| Compound | Symmetry | System | Theory | Remark | Result |
|---|---|---|---|---|---|
| PPd6S7Y2 | Cm | close pair | DFT (r2SCAN) | - | shortest distance between the two P atoms 3.354 Å |
| I3Y | - | neutral vacancy on the yttrium sublattice in a sheet, 32-atom cell | HISS | doubtful | net spin moment of the cell 1 μB |
| Ga2Ge4Ir4Sr(001) | I-42m | 13.4 Å film | hybrid DFT (HSE06) | doubtful: it includes the strain energy of another functional's geometry | surface energy 1.9 J/m² |
| Hf10In3Sb3 | P-62m | - | SCAN+rVV10 | - | density of states within about 0.4 eV of the Fermi level 0.596 states/eV per atom |